MgIn₂GeN₄ in #121 | r²SCAN | mass density 5.84 g/cm^3 | energy relative to the most stable decomposition products 40 meV/atom | atomisation energy per atom 4.07 eV atom⁻¹
B1 BaTe | r²SCAN | mass density 4.99 g/cm^3 | energy relative to the most stable decomposition products -312 meV/atom | atomisation energy per atom 4.27 eV atom⁻¹ [measured: density 5.13 g/cm³ (298 K), cohesive energy 707 kJ/mol, or 3.66 eV per atom (heats of formation)]